| Crystal | Space group | Case | Theory | Remark | Length of the most stretched Zr–S bond at 14% shear strain [Å] |
|---|---|---|---|---|---|
| trigonal ZrS2 | P-3m1, No. 164 | 1T phase, slip plane (0001), shear direction [1-100], remaining stresses relaxed to zero | r2SCAN+rVV10 | the indices depend on the axes' setting, which may be turned 180° about c from the usual one | 2.565 |